In-Zn-O in the amorphous phase (In:Zn at. ratio 1:2), H atom (neighbours Zn at 1.68 Å (which has 3 O), In at 1.87 Å (4 O), Zn at 1.97 Å (4 O); nearest O at 2.46 and 2.52 Å) at an O vacancy holding one H (charge +1; as H on metal; the missing O was bonded to 1 In and 3 Zn; nearest metals Zn at 1.7 Å, In at 1.9 Å, Zn at 2.2 Å, Zn at 2.7 Å and In at 3.3 Å) / HSE06 on r2SCAN geometries (remark: such values missed their lab check, which had only other elements; a learned potential made the glass; the sign means little, as η is near 1) / NQCC C_Q for ²H: -0.052 MHz / EFG asymmetry parameter η: 0.96